Simulation summary

## chalcopyrite NaPN2 (space group I-42d)
a model fitted to full electron-phonon transport (PBEsol, on bands fitted to HSE06's, with spin-orbit coupling) results
n-type PF_max (averaged over directions, model fitted to full electron-phonon matrix elements): 5.2 μW/(cm K²)

## Ca2Mn3O8 (space group C2/m)
r2SCAN meta-GGA results
elastic shear modulus: 64 GPa
Young's modulus: 167 GPa

## As2SO6 (space group P21212)
HSE06+D3 results
calculated direct band gap: 6.07 eV
mass density: 3.65 g/cc
energy above the lowest-energy combination of other phases: -27 meV per atom

## ScSb3Te6 (space group P21/m)
HSE06+D3 results
calculated direct band gap: 0.63 eV
mass density: 6.57 g/cc

## orthorhombic Bi2SiO5 (space group Cmc21)
HSE06 hybrid DFT results
calculated direct band gap: 4.02 eV
bandgap calculated with spin–orbit coupling (SOC): 3.67 eV

## BaAu2SiS4 (space group I222)
r2SCAN+rVV10 results
elastic shear modulus: 13 GPa
Young's modulus: 34 GPa

## ZnHfN2 (space group P3m1)
the Bethe-Salpeter equation for an X-ray absorption spectrum (on r2SCAN's bands) results
remark: at one of N's 2 sites
Bethe–Salpeter N 1s photoabsorption cross section at the lowest-energy peak: 1.54 Mb

## CaY2Te4 (space group P2/m)
HSE06 hybrid DFT results
BTE-calculated a-axis lattice thermal conductivity κL at T = 300 K at the HSE06 level: 3.27 W m⁻¹ K⁻¹
κL along b at 300 K (BTE, HSE06): 3.94 W m⁻¹ K⁻¹
c-axis lattice thermal conductivity at 300 K from the Boltzmann transport equation with HSE06: 2.31 W m⁻¹ K⁻¹
phonon MFP at 50% of cumulative κL at 300 K from the HSE06 Boltzmann transport equation: 23.3 nm
orientation-averaged phonon thermal conductivity at 300 K excluding phonon-isotope scattering (BTE with the HSE06 hybrid functional): 3.10 W m⁻¹ K⁻¹
four-phonon scattering fraction for heat-carrying phonons at 300 K (BTE, HSE06): 7.3 %

## CsAg6Cl12 (space group R-3)
r2SCAN+rVV10 results
cell volume per atom: 24.4 Å³/atom

## In5P3S3 (space group Pmm2)
r2SCAN meta-GGA results
κL along a at 300 K (BTE, r2SCAN): 10.40 W m⁻¹ K⁻¹
lattice thermal conductivity along the b axis at 300 K (BTE, r2SCAN): 4.13 W m⁻¹ K⁻¹
r2SCAN BTE lattice thermal conductivity along c at 300 K: 6.26 W m⁻¹ K⁻¹
κ-weighted median phonon MFP (r2SCAN, BTE, 300 K): 85.6 nm
directionally averaged lattice thermal conductivity κl at 300 K for a monoisotopic composition (Peierls–Boltzmann equation, r2SCAN): 6.95 W m⁻¹ K⁻¹
relative weight of four-phonon processes in the scattering of heat-conducting phonons at 300 K (r2SCAN Boltzmann transport): 28.4 %

## Sc4InN3 (space group P63/mmc), (0001)-oriented surface
r2SCAN meta-GGA results
specific surface energy: 1.73 J m⁻²

## Lu3CuO6 (space group P-1)
r2SCAN+U+rVV10 results
mass density: 9.42 g/cc
energy above the lowest-energy combination of other phases: 32 meV per atom

## zinc-blende InP
phonons at Γ and the response to a field (r2SCAN+rVV10) results
zero-frequency dielectric constant ε(0) given to AMSET: 12.5
polar phonon effective energy ħω_eff: 42 meV

## NaSr3 (space group Pm-3m)
r2SCAN meta-GGA results
cell volume per atom: 52.4 Å³/atom

## Dy2TeS2 (space group Pnma)
HSE06 hybrid DFT results
remark: 4f levels left out
calculated bandgap: 1.10 eV

## LiSc4Al3 (space group R-3m)
r2SCAN meta-GGA results
net spin moment: 0.00 μB/atom

## ordered In0.125Ga0.875As (space group F-43m)
phonons at Γ and the response to a field (r2SCAN) results
zero-frequency dielectric constant ε(0) given to AMSET: 14.1
polar phonon effective energy ħω_eff: 34 meV

## TiRhSi (space group Pnma), (112) surface
r2SCAN meta-GGA results
E_vac − EF: 4.52 eV

## NiAs-type TiSb, (10-10)-oriented surface
r2SCAN+rVV10 results
E_vac − EF: 4.64 eV

## Fe4AlGe (space group P3m1)
r2SCAN meta-GGA results
net spin moment: 1.57 μB/atom

## ordered Mg0.5Cd0.5Te (space group I-42d)
HSE06 hybrid DFT results
calculated direct band gap: 2.45 eV

## zinc-blende MgSe (space group F-43m)
r2SCAN meta-GGA results
κL along a at 300 K (BTE, r2SCAN): 26.86 W m⁻¹ K⁻¹
lattice thermal conductivity along the b axis at 300 K (BTE, r2SCAN): 26.86 W m⁻¹ K⁻¹
r2SCAN BTE lattice thermal conductivity along c at 300 K: 26.86 W m⁻¹ K⁻¹
κ-weighted median phonon MFP (r2SCAN, BTE, 300 K): 89.1 nm
directionally averaged lattice thermal conductivity κl at 300 K for a monoisotopic composition (Peierls–Boltzmann equation, r2SCAN): 29.81 W m⁻¹ K⁻¹
relative weight of four-phonon processes in the scattering of heat-conducting phonons at 300 K (r2SCAN Boltzmann transport): 16.0 %

## Hf3Ir (space group I-42m), spin polarisation off
r2SCAN+rVV10 results
cell volume per atom: 19.9 Å³/atom

## PrAgAl2 (space group R-3m)
r2SCAN meta-GGA results
cell volume per atom: 20.8 Å³/atom